Calculated properties

Cu-In-Au-Sn compound Cu2InAuSn2 (P-4m2, #115) by HSE06 → density of states within about 0.4 eV of the Fermi level 0.276 states/eV per atom, highest zone-centre vibration of the computed cell 185.2 cm⁻¹, energy of mixing from CuInSn and CuAuSn in the P42/mmc structure -9.067 meV/atom
MgMn2Zn4O7 (magnesium manganese zinc oxide) (R3m, #160) by r2SCAN (remark: not the ground state) → density of states within about 0.4 eV of the Fermi level 0.065 states/eV per atom, spin polarisation near the Fermi level 88.31 %, largest spin moment on one atom 4.167 μB
Pd-Cu-In compound PdCu4In (Cmmm, #65) by PBEsol → density of states within about 0.4 eV of the Fermi level 0.351 states/eV per atom
La5YAl2C2 (lanthanum yttrium aluminum carbide) (I4/mmm, #139) by PBEsol → density of states within about 0.4 eV of the Fermi level 0.764 states/eV per atom, shear modulus (Hill average) 39.26 GPa, Young's modulus (Hill average) 97.43 GPa, Poisson's ratio (Hill average) 0.241, longitudinal speed of sound in a polycrystal 4.600 km/s, transverse speed of sound in a polycrystal 2.688 km/s
Cu3Au-type VIr3 by WC → density of states within about 0.4 eV of the Fermi level 0.673 states/eV per atom
SrSi2 (strontium silicide) (P-3m1, #164) by rSCAN → density of states within about 0.4 eV of the Fermi level 0.195 states/eV per atom
Mg-Cu-Ag-Al compound Mg2CuAgAl2 (C2/m, #12) by r2SCAN → density of states within about 0.4 eV of the Fermi level 0.242 states/eV per atom, highest zone-centre vibration of the computed cell 425.9 cm⁻¹, energy of mixing from MgCuAl and MgAgAl in the Imma structure 9.668 meV/atom
AgS (silver sulfide) (C2/m, #12) by r²SCAN-L → density of states within about 0.4 eV of the Fermi level 0.400 states/eV per atom